Computed values

formula & space group & system & theory & remark & result \\
\hline
ε1-Cu$_3$Ge & - & r2SCAN-relaxed structure, a < c < b & LAK & - & specific Sharvin conductance, (111) plane 0.796 ×10¹⁵ S/m² \\
orthorhombic Ir$_2$Si & Pnma, orthorhombic & geometry optimized at the r²SCAN level, axis convention b < a < c & r2SCAN with spin–orbit coupling & - & specific Sharvin conductance, (111) plane 0.414 ×10¹⁵ S/m² \\
orthorhombic Y$_3$In$_5$ & Cmcm, orthorhombic & geometry optimized at the r²SCAN level, axis convention b < a < c & r2SCAN meta-GGA & - & specific Sharvin conductance, (111) plane 0.311 ×10¹⁵ S/m² \\
orthorhombic TiNi$_2$Cu & Pmmn, orthorhombic & cell chosen so that a < b & r2SCAN with spin–orbit coupling & not checked against measurements & specific Sharvin conductance, (001) plane 0.438 ×10¹⁵ S/m²; specific Sharvin conductance, (100) plane 0.776 ×10¹⁵ S/m²; specific Sharvin conductance, (010) plane 0.730 ×10¹⁵ S/m²; specific Sharvin conductance, (110) plane 0.710 ×10¹⁵ S/m²; specific Sharvin conductance, (101) plane 0.626 ×10¹⁵ S/m²; specific Sharvin conductance, (011) plane 0.555 ×10¹⁵ S/m² \\
La2Ni3 & Cmce & r2SCAN structure, axes a < c < b & DFT (PBEsol) & - & specific Sharvin conductance, (111) plane 0.451 ×10¹⁵ S/m² \\
PtSbS & P213 & r2SCAN structure & r2SCAN meta-GGA & - & specific Sharvin conductance, (001) plane 0.273 ×10¹⁵ S/m²; specific Sharvin conductance, (110) plane 0.270 ×10¹⁵ S/m²; specific Sharvin conductance, (111) plane 0.274 ×10¹⁵ S/m² \\
orthorhombic CaPdPb & Pnma, orthorhombic & geometry optimized at the r²SCAN level, axis convention b < a < c & LAK & - & specific Sharvin conductance, (111) plane 0.372 ×10¹⁵ S/m² \\
orthorhombic BiReO$_4$ & Cmcm, orthorhombic & r2SCAN-relaxed structure, a < c < b & HSE06 hybrid DFT & - & specific Sharvin conductance, (001) plane 0.301 ×10¹⁵ S/m²; specific Sharvin conductance, (100) plane 0.380 ×10¹⁵ S/m²; specific Sharvin conductance, (010) plane 0.0374 ×10¹⁵ S/m²; specific Sharvin conductance, (110) plane 0.372 ×10¹⁵ S/m²; specific Sharvin conductance, (101) plane 0.448 ×10¹⁵ S/m²; specific Sharvin conductance, (011) plane 0.283 ×10¹⁵ S/m² \\
tetragonal SrAu$_2$Sn$_2$ & P4/nmm, tetragonal & r²SCAN geometry & r2SCAN with spin–orbit coupling & - & specific Sharvin conductance, (001) plane 0.318 ×10¹⁵ S/m²; specific Sharvin conductance, (100) plane 0.504 ×10¹⁵ S/m²; specific Sharvin conductance, (110) plane 0.493 ×10¹⁵ S/m²; specific Sharvin conductance, (101) plane 0.492 ×10¹⁵ S/m²; specific Sharvin conductance, (111) plane 0.486 ×10¹⁵ S/m² \\
orthorhombic Ni$_5$Al$_3$ & Cmmm, orthorhombic & geometry optimized at the r²SCAN level, axis convention c < a < b & HSE06 hybrid DFT & - & specific Sharvin conductance, (001) plane 0.595 ×10¹⁵ S/m²; specific Sharvin conductance, (100) plane 0.681 ×10¹⁵ S/m²; specific Sharvin conductance, (010) plane 0.445 ×10¹⁵ S/m²; specific Sharvin conductance, (110) plane 0.591 ×10¹⁵ S/m²; specific Sharvin conductance, (101) plane 0.607 ×10¹⁵ S/m²; specific Sharvin conductance, (011) plane 0.581 ×10¹⁵ S/m² \\
inverse perovskite Sc$_3$AlC & - & r²SCAN geometry & DFT (PBEsol) & its Fermi surface is small, so slight doping could change this greatly & specific Sharvin conductance, (001) plane 0.0428 ×10¹⁵ S/m²; specific Sharvin conductance, (110) plane 0.0395 ×10¹⁵ S/m²; specific Sharvin conductance, (111) plane 0.0398 ×10¹⁵ S/m² \\
anyuiite (AuPb$_2$) & - & r²SCAN geometry & LAK & - & specific Sharvin conductance, (001) plane 0.469 ×10¹⁵ S/m²; specific Sharvin conductance, (100) plane 0.505 ×10¹⁵ S/m²; specific Sharvin conductance, (110) plane 0.526 ×10¹⁵ S/m²; specific Sharvin conductance, (101) plane 0.482 ×10¹⁵ S/m²; specific Sharvin conductance, (111) plane 0.501 ×10¹⁵ S/m² \\
Th3P4-type La$_3$Te$_4$ & - & r²SCAN geometry & DFT (PBEsol) & without dispersion, so weakly bound layers or chains may lie too far apart & specific Sharvin conductance, (001) plane 0.243 ×10¹⁵ S/m²; specific Sharvin conductance, (110) plane 0.251 ×10¹⁵ S/m²; specific Sharvin conductance, (111) plane 0.262 ×10¹⁵ S/m² \\
InP3 & R-3m & r2SCAN structure & r2SCAN with spin–orbit coupling & - & specific Sharvin conductance, (0001) plane 0.0845 ×10¹⁵ S/m²; specific Sharvin conductance, (10$\bar{1}$0) plane 0.0824 ×10¹⁵ S/m²; specific Sharvin conductance, (11$\bar{2}$0) plane 0.0821 ×10¹⁵ S/m²; specific Sharvin conductance, (10$\bar{1}$1) plane 0.0816 ×10¹⁵ S/m² \\
hexagonal MgAu$_2$Ga & P6$_3$/mmc, hexagonal & - & DFT (PBEsol) & not checked against measurements & specific Sharvin conductance, (0001) plane 0.365 ×10¹⁵ S/m²; specific Sharvin conductance, (10$\bar{1}$0) plane 0.625 ×10¹⁵ S/m²; specific Sharvin conductance, (11$\bar{2}$0) plane 0.598 ×10¹⁵ S/m²; specific Sharvin conductance, (10$\bar{1}$1) plane 0.598 ×10¹⁵ S/m²; ballistic conductance per area, mean over all planes 0.545 ×10¹⁵ S/m² \\
NbCoSi & Pnma & r2SCAN structure, axes b < a < c & HSE06 hybrid DFT & - & specific Sharvin conductance, (001) plane 0.158 ×10¹⁵ S/m²; specific Sharvin conductance, (100) plane 0.138 ×10¹⁵ S/m²; specific Sharvin conductance, (010) plane 0.193 ×10¹⁵ S/m²; specific Sharvin conductance, (110) plane 0.176 ×10¹⁵ S/m²; specific Sharvin conductance, (101) plane 0.154 ×10¹⁵ S/m²; specific Sharvin conductance, (011) plane 0.190 ×10¹⁵ S/m² \\
WP2 & Cmc21 & r2SCAN structure, axes a < c < b & DFT (PBEsol) & - & specific Sharvin conductance, (001) plane 0.221 ×10¹⁵ S/m²; specific Sharvin conductance, (100) plane 0.205 ×10¹⁵ S/m²; specific Sharvin conductance, (010) plane 0.115 ×10¹⁵ S/m²; specific Sharvin conductance, (110) plane 0.200 ×10¹⁵ S/m²; specific Sharvin conductance, (101) plane 0.201 ×10¹⁵ S/m²; specific Sharvin conductance, (011) plane 0.216 ×10¹⁵ S/m² \\
cubic NiAsSe & P2$_1$3, cubic & r²SCAN geometry & r2SCAN with spin–orbit coupling & - & specific Sharvin conductance, (001) plane 0.484 ×10¹⁵ S/m²; specific Sharvin conductance, (110) plane 0.440 ×10¹⁵ S/m²; specific Sharvin conductance, (111) plane 0.449 ×10¹⁵ S/m² \\
MgZn2-type ZrRu$_2$ & - & r²SCAN geometry & LAK & - & specific Sharvin conductance, (0001) plane 0.556 ×10¹⁵ S/m²; specific Sharvin conductance, (10$\bar{1}$0) plane 0.446 ×10¹⁵ S/m²; specific Sharvin conductance, (11$\bar{2}$0) plane 0.453 ×10¹⁵ S/m²; specific Sharvin conductance, (10$\bar{1}$1) plane 0.496 ×10¹⁵ S/m² \\
B2 NiBe & - & r²SCAN geometry & HSE06 hybrid DFT & the lattice has imaginary phonons at 295 K in one or more functionals & specific Sharvin conductance, (001) plane 0.881 ×10¹⁵ S/m²; specific Sharvin conductance, (110) plane 0.814 ×10¹⁵ S/m²; specific Sharvin conductance, (111) plane 0.821 ×10¹⁵ S/m² \\
CaHg3 & P63/mmc & r2SCAN structure & r2SCAN meta-GGA & - & specific Sharvin conductance, (0001) plane 0.627 ×10¹⁵ S/m²; specific Sharvin conductance, (10$\bar{1}$0) plane 0.553 ×10¹⁵ S/m²; specific Sharvin conductance, (11$\bar{2}$0) plane 0.571 ×10¹⁵ S/m²; specific Sharvin conductance, (10$\bar{1}$1) plane 0.615 ×10¹⁵ S/m² \\
B20 PtAl & - & - & TASK & not checked against measurements & specific Sharvin conductance, (001) plane 0.194 ×10¹⁵ S/m²; specific Sharvin conductance, (110) plane 0.188 ×10¹⁵ S/m²; specific Sharvin conductance, (111) plane 0.193 ×10¹⁵ S/m²; ballistic conductance per area, mean over all planes 0.191 ×10¹⁵ S/m² \\
orthorhombic Y$_2$Ni$_2$In & Cmmm, orthorhombic & geometry optimized at the r²SCAN level, axis convention c < a < b & DFT (PBEsol) & - & specific Sharvin conductance, (111) plane 0.622 ×10¹⁵ S/m² \\
L10 CuAu & P4/mmm & r2SCAN structure & LAK & the lattice has imaginary phonons at 295 K in one or more functionals & specific Sharvin conductance, (001) plane 0.873 ×10¹⁵ S/m²; specific Sharvin conductance, (100) plane 1.01 ×10¹⁵ S/m²; specific Sharvin conductance, (110) plane 0.963 ×10¹⁵ S/m²; specific Sharvin conductance, (101) plane 0.929 ×10¹⁵ S/m²; specific Sharvin conductance, (111) plane 0.980 ×10¹⁵ S/m² \\